bare RuAl(110) surface, N atom (bonded to 2 H and C, and to Ru of the surface) of intact adsorbed aniline, adsorbate coverage of 1.00 per nm²; RPBE ΔSCF on r²SCAN+rVV10 geometries (remark: not checked against measurements); core-level N 1s binding-energy shift (relative to N bonded to 2 H and C in gaseous aniline, after adding the adsorbate-free surface's work function) -0.21 eV
polar orthorhombic (Pca21) Hf0.5Zr0.5O2 with Sc on 6.25% of the cation sites and compensating vacancies on 1.56% of the O sites, (111) thin film under +1% biaxial strain, one quasirandom Hf15Zr15Sc2O63 supercell; r²SCAN+rVV10; effective coordination number of O 3.4; mean bond length of O 2.140 Å